First-principles data

| compound | symmetry | system | theory | remark | result |
|---|---|---|---|---|---|
| Mg-doped InAlP2 (P-4m2, 1.4×10²¹ cm⁻³, 12.5% of In sites substituted) | - | ordered alloy supercell, periodic charge-neutral doping, pristine r2SCAN lattice constants, SOC not included | HSE06 on r²SCAN geometries | not checked against measurements | hole–dopant coupling strength (RMS matrix element × cell volume, Δk = 0.78 Å⁻¹, 0.21 eV from the VBM) 28 eV Å³ |
| CW | P-6m2 | WC structure, uniaxial tensile stress along [0001] superimposed on a constant 2 GPa hydrostatic tension, stress and strain measured from the hydrostatically prestressed state | r2SCAN | past the first instability in r2SCAN | lowest normal-mode frequency of a small supercell at tensile strain ε = 12.5% (centre-of-mass translations omitted, negative for an unstable mode) -1.87 THz; lowest normal-mode frequency of a small supercell at tensile strain ε = 15% (centre-of-mass translations omitted, negative for an unstable mode) -8.57 THz; lowest normal-mode frequency of a small supercell at tensile strain ε = 22.5% (centre-of-mass translations omitted, negative for an unstable mode) -12.17 THz |
| α-Ga2O3 (R-3c) with Sb/(Sb+Ga) = 6.25% (2.6×10²¹ cm⁻³) | - | neutral dopants in a periodic supercell, undoped r2SCAN lattice parameters, without SOC | LAK on r²SCAN geometries | not checked against measurements; the conduction band edge is ill-defined | conduction band edge shift ΔEc on doping (lowest split level) -1.487 eV; spectral weight of the lowest CBM-derived level 45 %; energy of the second-lowest split conduction-band-edge level in the doped crystal relative to the undoped edge 0.752 eV; CB-edge spectral weight in the 2nd-lowest split level 53 % |
| In-Ga-Zn oxide (amorphous, 1:3:2 metal atomic ratio) | - | In atom (neighbours O at 2.12, 2.13, 2.14, 2.22, 2.26 and 2.27 Å; nearest metal Zn at 2.98 Å; 3.53 Å from the defect) at an O vacancy (charge +2; the missing O was bonded to 2 Ga; nearest metals Ga at 1.6 Å, Ga at 2.7 Å, Zn at 2.8 Å, Ga at 3.1 Å and In at 3.5 Å) | r2SCAN | not checked against measurements; a learned potential made the glass; includes a lasting rearrangement of the glass; without the cell's charged background, about 0.2 eV higher per unit of positive charge; with the core hole its sign may differ | ΔEB(In 1s, initial state) with respect to the pristine-film In average -0.44 eV; In 1s BE shift (initial state only, same atom, defective minus pristine) -0.58 eV |